We ran HISS on SrMgS2O8 (R-3) (+1.5% biaxial strain in the (0001) plane) and found that its frequency of the lowest Γ-point optical mode (negative values denote imaginary frequencies) is 82.20 cm^-1. When TaRuBi (F-43m) is calculated with PET-OMat-S (machine-learned potential), the frequency of the lowest Γ-point optical mode (negative values denote imaginary frequencies) is 126.7 cm^-1, the κ_l,avg (300 K) is 8.919 W/(m K) and the average lattice thermal conductivity of the isotopically pure crystal at 300 K is 8.980 W/(m K). We ran r²SCAN on AuLaSe₂ (C2/m, no. 12) (-3% biaxial strain in the (001) plane, other dimensions held) and found that its frequency of the lowest Γ-point optical mode (negative values denote imaginary frequencies) is 32.58 cm^-1, its average ε_∞ is 7.409 and its n_∞ (orientational average) is 2.722. When Sr2AlNbO6 (Fm-3m) is calculated with r²SCAN (remark: doubtful: two programs disagree under PBEsol), the frequency of the lowest Γ-point optical mode (negative values denote imaginary frequencies) is 43.13 cm^-1. We ran HSE on PtCaN (P4₂/mmc, no. 131) (+3% biaxial strain in the (110) plane) and found that its frequency of the lowest Γ-point optical mode (negative values denote imaginary frequencies) is 52.32 cm^-1. When PbAuCs₂F₆ (Fm3̄m, no. 225) is calculated with SevenNet-l3i5 (machine-learned potential), the frequency of the lowest Γ-point optical mode (negative values denote imaginary frequencies) is 22.67 cm^-1. We ran rVV10 on arsenic triselenide (C2/m, no. 12) (+3% uniaxial strain along [100]) and found that its frequency of the lowest Γ-point optical mode (negative values denote imaginary frequencies) is 45.42 cm^-1. We ran MACE-MPA-0 (machine-learned potential) on Ni₂RuGe₃ (P4/mmm, no. 123) and found that its frequency of the lowest Γ-point optical mode (negative values denote imaginary frequencies) is 36.42 cm^-1. We ran SevenNet-0 (machine-learned potential) on BiLuSr₂O₆ (C2/m, no. 12) and found that its frequency of the lowest Γ-point optical mode (negative values denote imaginary frequencies) is 59.21 cm^-1. We ran GGA-PBEsol on Ag₃In₂Sr (P6/mmm, no. 191) and found that its frequency of the lowest Γ-point optical mode (negative values denote imaginary frequencies) is 23.94 cm^-1, its phonon-limited in-plane resistivity ρ_ab at 300 K is 32.02 μΩ cm, its ρ_c (phonon-limited, 300 K) is 17.23 μΩ cm, its λ is 0.518 and its electron mean free path λ (300 K) is 6.461 nm. When TiAlO3 (R-3) (+0.5% biaxial strain in the (0001) plane) is calculated with r²SCAN, the frequency of the lowest Γ-point optical mode (negative values denote imaginary frequencies) is -590.2 cm^-1. We ran r²SCAN on Cd₇MgSSe₇ (P3m1, no. 156) (-0.5% biaxial strain in the (0001) plane) and found that its frequency of the lowest Γ-point optical mode (negative values denote imaginary frequencies) is 17.45 cm^-1. When NiAs-type aluminum arsenide (+1% uniaxial strain along [0001]) is calculated with GGA-PBEsol, the frequency of the lowest Γ-point optical mode (negative values denote imaginary frequencies) is 151.4 cm^-1. When Ni₂BaP₂ (I4/mmm, no. 139) (at 1.5 GPa) is calculated with HSE (remark: doubtful: it relaxed to a cell whose proportions differ from the given one's by over 8%), the frequency of the lowest Γ-point optical mode (negative values denote imaginary frequencies) is -82.84 cm^-1. We ran CHGNet 0.3.0 (machine-learned potential) on Pd₂Cl₅F₃ (Cm, no. 8) and found that its frequency of the lowest Γ-point optical mode (negative values denote imaginary frequencies) is 32.92 cm^-1. When Ga₃AuNi₄ (P4/mmm, no. 123) is calculated with SevenNet-l3i5 (machine-learned potential), the frequency of the lowest Γ-point optical mode (negative values denote imaginary frequencies) is 58.21 cm^-1.